DFT results

The reaction O-H* + HfCp(NMe2)3 → O-Hf(C5H5)(NMe2)2* + HNMe2 (HfCp(NMe2)3 = (cyclopentadienyl)tris(dimethylamido)hafnium) at a full inhibitor layer of 2,2,6,6-tetramethyl-3,5-heptanedione (enol) (bound by Hthd + OH* → C11H19O2* + H2O; 1.4 per nm²), less one molecule per cell, on amorphous SiO2 with 4.1 OH per nm² (1.45 nm² cell, gas at 10 Pa) was studied in transition-state theory on optB88-vdW//r2SCAN+rVV10 (remark: not checked against measurements; from a constrained structure, not a true saddle; one patch of a glass that a learned potential made; the slab has a lower form; with estimated vibrations), where its Arrhenius activation energy at 250 °C, relative to the adsorbed state equals 0.11 eV, its log10 of the rate constant from the adsorbed state in s⁻¹ at 250 °C equals 9.2, its log10 of the rate constant of the reverse reaction in s⁻¹ at 250 °C equals 5.8 and its log10 of the reaction probability per surface collision at 250 °C equals 0.0. The reaction O-H* + MoOF4 → O-MoOF3* + HF on amorphous HfO2 surface with an OH density of 6.7 nm⁻² (lateral cell area 1.19 nm², under 10 Pa of gas) was studied in transition-state theory on optB88-vdW//r2SCAN+rVV10 (remark: r2SCAN+rVV10 missed its lab check on sticking probabilities; includes a rearrangement of the surface; one patch of a glass that a learned potential made; the adsorbed molecule has a nearly broken bond; the products lie above the transition state; the saddle covers only part of the step), where its Arrhenius activation energy at 250 °C, relative to the adsorbed state equals 0.77 eV and its log10 of the rate constant from the adsorbed state in s⁻¹ at 250 °C equals 5.5. Within transition-state theory on optB88-vdW//r2SCAN+rVV10, the reaction N-H* + MoO2Cl2 → N-MoO2Cl* + HCl at a full inhibitor layer of 1,2,4-triazole (bound by triazole + NH2* → C2H2N3* + NH3; 3.4 per nm²), less one molecule per cell, on amorphous Si3N4, surface groups: 4.3 NH2/nm² + 4.3 NH/nm² (lateral cell area 1.16 nm², under 10 Pa of gas) (remark: not checked against measurements; its edge-sharing tetrahedra may be unusually reactive; one patch of a glass that a learned potential made; the slab has a lower form; with estimated vibrations) is found to have an Arrhenius activation energy at 400 °C, relative to the adsorbed state of 1.69 eV, a log10 of the rate constant from the adsorbed state in s⁻¹ at 400 °C of 0.6, a log10 of the rate constant of the reverse reaction in s⁻¹ at 400 °C of 11.7 and a log10 of the reaction probability per surface collision at 400 °C of -6.7. Within transition-state theory on r2SCAN+rVV10, the reaction Hf(OtBu)4 → C16H35HfO4* + H* (by C-H scission; Hf(OtBu)4 = tetrakis(tert-butoxo)hafnium) at a full inhibitor layer of acetic acid (bound by AcOH → C2H3O2* + ½ H2; 7.4 per nm²) on bare W(110) slab (lateral cell area 1.48 nm², under 10 Pa of gas) (remark: not checked against measurements; from a constrained structure, not a true saddle; the inhibitors move aside, over an unknown barrier; with estimated vibrations) is found to have an Arrhenius activation energy at 250 °C, relative to the adsorbed state of 5.01 eV, a log10 of the prefactor of the reaction from the adsorbed state in s⁻¹ at 250 °C of 9.7, a log10 of the rate constant from the adsorbed state in s⁻¹ at 250 °C of -38.5 and a log10 of the reaction probability per surface collision at 250 °C of -53.2. The reaction CHO2* + H2 → HCOOH + H* at a full inhibitor layer of HCOOH (bound by HCOOH → CHO2* + ½ H2; 7.6 per nm²) on bare Ru(0001) slab (lateral cell area 1.57 nm², under 10 Pa of gas) was studied in transition-state theory on optB88-vdW//r2SCAN+rVV10 (remark: r2SCAN+rVV10 missed its lab check on layers' densities and losses), where its Arrhenius activation energy at 250 °C, relative to the adsorbed state equals 0.84 eV, its log10 of the rate constant from the adsorbed state in s⁻¹ at 250 °C equals 4.4, its log10 of the rate constant of the reverse reaction in s⁻¹ at 250 °C equals 11.7 and its log10 of the reaction probability per surface collision at 250 °C equals -10.1. Within transition-state theory on optB88-vdW//r2SCAN+rVV10, the reaction [C6H6N]* + Mo(CO)6 → [C6H6N]Mo(CO)5* + CO at a full inhibitor layer of aniline (bound by aniline + OH* → C6H6N* + H2O; 4.5 per nm²) on amorphous Al2O3 surface with an OH density of 7.2 nm⁻² (lateral cell area 1.11 nm², under 10 Pa of gas) (remark: not checked against measurements; from a constrained structure, not a true saddle; one patch of a glass that a learned potential made; the slab has a lower form; with estimated vibrations) is found to have an Arrhenius activation energy at 250 °C, relative to the adsorbed state of 6.07 eV, a log10 of the rate constant from the adsorbed state in s⁻¹ at 250 °C of -46.2 and a log10 of the reaction probability per surface collision at 250 °C of -59.2. Within transition-state theory on r2SCAN+rVV10, the reaction Ru(EtCp)2 → C14H17Ru* + H* (by C-H scission; Ru(EtCp)2 = bis(ethylcyclopentadienyl)ruthenium) at a full inhibitor layer of butanethiol (bound by BuSH → C4H9S* + ½ H2; 6.1 per nm²), less one molecule per cell, on bare Cu(111) (1.48 nm² cell, gas at 10 Pa) (remark: not checked against measurements; an unconfirmed saddle; with estimated vibrations) is found to have an Arrhenius activation energy at 250 °C, relative to the adsorbed state of 2.21 eV, a log10 of the prefactor of the reaction from the adsorbed state in s⁻¹ at 250 °C of 13.9, a log10 of the rate constant from the adsorbed state in s⁻¹ at 250 °C of -7.4, a log10 of the rate constant of the reverse reaction in s⁻¹ at 250 °C of 6.9 and a log10 of the reaction probability per surface collision at 250 °C of -19.3. The reaction [O]* + MoO2Cl2 → Cl* + [O]MoO2Cl* at a full inhibitor layer of butanoic acid (bound by nPrCOOH → C4H7O* + O* + ½ H2; 3.9 per nm²) on bare Mo(110) (1.54 nm² cell, gas at 10 Pa) was studied in transition-state theory on r2SCAN+rVV10 (remark: not checked against measurements; with estimated vibrations), where its Arrhenius activation energy at 400 °C, relative to the adsorbed state equals 0.73 eV, its log10 of the prefactor of the reaction from the adsorbed state in s⁻¹ at 400 °C equals 13.2, its log10 of the rate constant from the adsorbed state in s⁻¹ at 400 °C equals 7.8, its log10 of the rate constant of the reverse reaction in s⁻¹ at 400 °C equals 3.8 and its log10 of the gross forward rate per site in s⁻¹ at 400 °C, not corrected for the reverse reaction equals 3.5.